Simulation summary

AgPdRhO4 (Imma), (110) surface, ending in half a plane of Ag over 2 O, from the bulk band edges
functional: HSE06 hybrid DFT
IP: 5.77 eV

rutile stannic oxide (P42/mnm, tetragonal), substitutional zinc on the tin site
functional: HSE06 hybrid DFT
E(0/+1) - E_VBM: 0.49 eV
E_CBM - E(0/+1): 2.35 eV
E(-1/0) - E_VBM: 0.98 eV
E_CBM - E(-1/0): 1.86 eV
E(-2/-1) - E_VBM: 1.23 eV
E_CBM - E(-2/-1): 1.61 eV

SrTeSe2 (Pm, monoclinic), substitutional iodine on the selenium site, 2c site (-0.01, 0.25, 0.65)
functional: DD-RSH-CAM
E(0/+1) - E_VBM: 0.97 eV
E_CBM - E(0/+1): 0.00 eV

Hf3ZrO8 (I-42m), Co on Hf's site, site 4d at 0 0.5 0.25
functional: r2SCAN with HSE06 band edges
remark: further charges may be stable
full width at half maximum of the emission band at 300 K for electron capture at charge -1: 0.66 eV

MoCrF6 (01-12) (R-3, rhombohedral), top layer F, then 2 F, from the bulk band edges
functional: HSE06 hybrid DFT
conduction band minimum below the vacuum level: 4.59 eV

Y6SeO12 (R-3), interstitial O
functional: r2SCAN with HSE06 band edges
unpaired-electron count n_unp at a net charge of +1: 1
unpaired-electron count n_unp at a net charge of 0: 0.00
unpaired-electron count n_unp at a net charge of -2: 0.00

GaRhLa2 (100) (P21/m, monoclinic), top layer Ga, then La
functional: r2SCAN meta-GGA
specific surface energy: 0.85 J/m2

InGaZnO4 (indium gallium zinc oxide) (P2/m, monoclinic), substitutional nitrogen on the oxygen site neighboring a vacant oxygen site, ordered mixed crystal
functional: PBE0
remark: the host may rearrange around N_O–v_O(+7); N_O–v_O(+7) may not be converged; N_O–v_O(+6) may not be converged
E(+6/+7) - E_VBM: 0.53 eV